DFT results

[r²SCAN on HSE06 geometries] 4H-SiC, Ti-for-Si substitution adjacent to a S-for-C substitution (Ti(Si)–S(C)), 4H polytype, charge +1, spin 1/2, on the quasi-cubic site of C and the quasi-cubic site of Si, about Cs symmetry, nucleus: Ti with 4 C at 1.97 to 2.40 Å, 1 S at 2.39 Å and 1 Si at 2.64 Å, part of the defect and with the most spin (remark: not fully relaxed): spin density integrated over the atom's Voronoi cell = 0.678 electrons
[rev-vdW-DF2] reaction Sc(Me-amd)Cp2* → Sc(cyclo[CCHCHCHCH])(Me-amd)(Cp)* + H* on Al/Sc-terminated Al3Sc(111) precovered with 2.5 CH3CH(CH2)CH3 per nm², 2.03 nm² cell, Me-amd: N,N'-dimethylacetamidinate (remark: this method missed its lab check on clean surfaces' barriers; any barrier to entering the layer is left out): saddle-point energy with respect to the gaseous reactant = 0.01 eV